First-principles data

Crystal & Symmetry & Case & Theory & Remark & Result \\
\hline
RbTaP$_{2}$O$_{8}$ & C2/m & neutral point defect V$_{O}$ (site 1 of 3), 36-atom supercell & DFT-r2SCAN & - & computed max. energy gap near E$_{F}$ 3.089 eV; computed energy gap between occupied and unoccupied states 3.089 eV \\
Ca$_{3}$Pt$_{2}$Au & Cmmm & (100) face, 4.9 Å slab & DFT-r2SCAN & doubtful & work function 2.69 eV \\